* BiSnP$_{2}$ (R$\bar{3}$m): DFT-r2SCAN (remark: metallic, and in good metals electrons carry most of the heat) K/G 1.88, longitudinal acoustic velocity 4.34 km s⁻¹, v$_{t}$ 2.42 km s⁻¹, Debye sound velocity v$_{D}$ 2.70 km s⁻¹, Debye temperature (Θ$_{D}$) 283 K, minimal lattice thermal conductivity (k$_{min}$) 0.63 W/m-K
* MoWVNb (F$\bar{4}$3m): DFT-r2SCAN (remark: metallic, and in good metals electrons carry most of the heat) K/G 3.54, longitudinal acoustic velocity 5.39 km s⁻¹, v$_{t}$ 2.44 km s⁻¹, Debye sound velocity v$_{D}$ 2.75 km s⁻¹, Debye temperature (Θ$_{D}$) 328 K, minimal lattice thermal conductivity (k$_{min}$) 0.91 W/m-K